Calculated properties

Within r2SCAN + T-matrix and Boltzmann transport, a S(C) center in 3C-silicon carbide (F-43m) (q = +1, 1 unpaired spin, defect density 1e20 cm⁻³, without phonon-carrier scattering) (remark: this method missed its lab check on dopants that give free carriers; leaves out scattering by the defect's spin or reorientation; may not be converged in the phonon mesh; sensitive to a small gap between the defect's levels) is found to have a lattice thermal conductivity κL at 300 K in the mass-only approximation for defect scattering of 392 W/(m K).